Simulation summary

Calculations on Ca6TiO8 (Fm-3m) (ion: Cu, by: interstitial, directions: 1) with a search for hops corrected in HSE06 (with a learned potential, which alone relaxed some or all structures) yield a HSE06 diffusion barrier for interstitial copper along the most favourable path of 3.26 eV. With r²SCAN, we obtain for SrMn$_{4}$O$_{8}$ (C2/m) a modulus of elasticity in shear of 44 GPa and a Young's modulus E of 113 GPa. With r²SCAN, we obtain for Ti$_{2}$NbSi (P4$_{2}$/n) a D$_{calc}$ of 5.50 g/cm³, an energy above the lowest-energy combination of other phases of -3 meV/atom, an E$_{coh}$ of 5.66 eV per atom and a D(E$_{F}$) of 0.78 per eV per atom. Calculations on inverse spinel Zn$_{2}$SnO$_{4}$ (Imma) with G0W0@r2SCAN, before the exciton yield a calculated QP gap E$_{g}$ (G₀W₀, no e–h interaction) of 3.23 eV. With r²SCAN, we obtain for MgCd4Se5 (I-4) an electronic dielectric permittivity ε$_{el}$ (r2SCAN meta-GGA) of 5.87. Calculations on a (010)-oriented Hf$_{2}$TiN surface (Immm) with r2SCAN+rVV10 yield a specific surface energy of 2.26 J/m2. Calculations on a (10$\bar{1}$7)-oriented Ti$_{2}$Ta$_{2}$C$_{3}$ surface (R$\bar{3}$m) with r²SCAN yield a specific surface energy of 2.19 J/m2. With the study of adsorption in BEEF-vdW (on RPBE's structures), we obtain for a (21$\bar{3}$1)-oriented W$_{6}$Mo surface (R$\bar{3}$) a Bayesian error estimate for the CO adsorption energy (BEEF-vdW) of 0.13 eV. With the study of doping limits (r2SCAN, against HSE06's band edges), we obtain for PrVO4 (P21/c) an E$_{pin}$(p-type) − E$_{VBM}$ of 1.75 eV and a CBM energy minus n-type Fermi-level pinning energy of 0.161 eV. Calculations on Mg$_{3}$Ta$_{4}$O$_{12}$F$_{2}$ (R$\bar{3}$m) with r²SCAN yield a bulk elastic modulus of 139 GPa. With r2SCAN+rVV10, we obtain for Zn$_{3}$SeS$_{2}$ (Cc) a calculated minimum direct band gap of 2.38 eV. Calculations on γ-SrRh$_{2}$As$_{2}$ with r²SCAN yield an average volume per atom of 19.9 Å³/atom.